compound  system  theory  remark  segregation energy from a substitutional site in bulk CuAl2 (negative if bound) [eV]
Ag substituting for Cu at the Σ5 (310)[001] symmetric tilt grain boundary in θ-CuAl2  on an Cu site in the boundary plane, one solute per 0.91 nm²  DFT (r2SCAN)  not checked against measurements  -0.09